DFT results

Calculations on an ordered monolayer of the phosphonic acid C12H24F3O3P (R-PO(OH)2 → RPO3H* + ½ H2, R = 12,12,12-trifluorododecyl) on unmodified cobalt (0001) (molecules packed at 3.17 per nm², 1 to a cell) with optB88-vdW on rev-vdW-DF2 geometries (remark: not checked against measurements; noisy by about 0.05 eV) yield a work function of the uncoated surface of 5.24 eV.
With optB88-vdW on rev-vdW-DF2 geometries, we obtain for an ordered monolayer of the sulfonic acid C8H18O3S (R-SO3H → RSO3* + ½ H2, R = octyl) on clean RuAl(110) surface (molecules packed at 3.19 per nm², 2 to a cell) (remark: not checked against measurements; r2SCAN+rVV10's magnetism here may be an artefact; noisy by about 0.05 eV) a work function of the uncoated surface of 4.92 eV.
Calculations on an ordered monolayer of the sulfonic acid C4H10O3S (R-SO3H → RSO3* + ½ H2, R = butyl) on bare Pt(111) (4.28 molecules per nm², 2 per cell) with r2SCAN+rVV10 on rev-vdW-DF2 geometries (remark: not checked against measurements) yield a work function of the uncoated surface of 5.84 eV.
With optB88-vdW on rev-vdW-DF2 geometries, we obtain for an ordered monolayer of the amine C12H27N (R-NH2 → RNH2*, R = dodecyl) on unmodified iridium (111) (molecules packed at 5.24 per nm², 1 to a cell) (remark: not checked against measurements; noisy by about 0.05 eV) a work function of the uncoated surface of 5.77 eV.